Calculated properties

[r²SCAN] orthorhombic La5ScZn6 (Immm): electric field gradient Vzz at Sc = 1.58 ×10²¹ V/m², ηQ(Sc) = 0.60, absolute value of the nuclear quadrupole coupling constant of scandium = 8.39 MHz, highest-frequency Sc NQR line = 1.73 MHz
[r²SCAN] orthorhombic Pd4In3Ga4 (Immm): Im ε_inter at ħω = 3 eV = 11, Im ε_inter at ħω = 5 eV = 6.6
[r²SCAN] tetragonal Y2Rh5Zn2Sn (P4/mbm): calculated band gap = 0.00 eV
[r²SCAN] cubic MgHfPdPt (F-43m): occupation n_5d per Hf atom = 3.0, hafnium 5d band centre (filled states only, Fermi level at zero) = -3.17 eV, occupation n_4d per Pd atom = 9.3, palladium 4d band centre (filled states only, Fermi level at zero) = -3.70 eV, occupation n_5d per Pt atom = 9.0, platinum 5d band centre (filled states only, Fermi level at zero) = -3.98 eV
[r²SCAN+rVV10] HgC3NH4Br2 (P-1): hole band mass in a direction inclined at 10° to [100] = 0.77 mₑ, effective mass of holes in a direction inclined at 10° to [111] = 1.2 mₑ, effective mass of holes in a direction inclined at 14° to [01−1] = 8.7 mₑ
[r²SCAN+rVV10] rhombohedral ordered Hf0.75Ti0.25Se2 (R-3m): B/G = 1.86, speed of longitudinal sound waves = 2.96 km/s, speed of sound (transverse waves) = 1.66 km/s, average elastic wave velocity vm = 1.85 km/s, Debye temperature = 188 K, theoretical minimum κL = 0.41 W/(m·K)
[r²SCAN] monoclinic SrCaSn (P2_1/m): mean Bader effective charge QB of Sr = 1.33 e, mean Bader effective charge QB of Ca = 1.29 e, mean Bader effective charge QB of Sn = -2.62 e
[r²SCAN] orthorhombic Zr5GeBi2 (Pbam): Zr 4d contribution to N(EF) in states per eV per Zr atom = 0.88, Ge 4s contribution to N(EF) in states per eV per Ge atom = 0.017, Ge 4p contribution to N(EF) in states per eV per Ge atom = 0.13, Bi 6s contribution to N(EF) in states per eV per Bi atom = 0.006, Bi 6p contribution to N(EF) in states per eV per Bi atom = 0.081
[r²SCAN] tetragonal ordered Ba0.8Ca0.2TiO3 (P4/mmm): electronic band gap at the r2SCAN level without SOC = 2.16 eV
[r²SCAN + spin-orbit coupling] monoclinic Ac3MnGa2O9 (C2/m): mL(Mn) with the spin axis along [1 0 −0.79] = -0.021 μ_B, mL(Mn) with the spin axis along [0.40 0 1] = -0.002 μ_B
[HSE] monoclinic C12H8N4O14Pr2 (C2/c) (remark: 4f levels left out): calculated minimum direct band gap = 4.54 eV
[r²SCAN] orthorhombic CaIrZnAl (Amm2): 450 nm reflectance = 53 %, 550 nm reflectance = 57 %, 633 nm reflectance = 57 %, 650 nm reflectance = 58 %